[BEEF-vdW] ZrBi2Ag2O4Se2 (I4/mmm, tetragonal), +1.5% (001) biaxial strain: median energy of optical transitions = 3.819 eV, ΔE vs. the undeformed cell = 5.280 meV per atom, mean in-plane normal stress in the tension-positive convention = 3.311 GPa
[HISS] PdMoWV (P4/nmm, tetragonal): near-Fermi-level density of states (DOS, window half-width ≈ 0.4 eV) = 0.504 states/eV per atom
[DFT-PBEsol] Ta8Nb2Pd (C2/m), +1.6% uniaxial strain along [010]: near-Fermi-level density of states (DOS, window half-width ≈ 0.4 eV) = 0.958 states/eV per atom, ΔE vs. the undeformed cell = 2.322 meV per atom, σ (uniaxial, tension positive) = 2.649 GPa
[r2SCAN+rVV10] AuCo3Ca2 (R-3m, rhombohedral): K_0 = 85 GPa